Crystal, System, Method, Remark, ⁶⁷Zn C_Q [MHz], η (EFG)
amorphous In-Ga-Zn oxide (In:Ga:Zn = 2:2:1), "Zn atom (bonded to 5 O at 1.97 to 2.18 Å), defect-free, quenched sample 8", r2SCAN, such values missed their lab check; a learned potential made the glass, 20.4, 0.60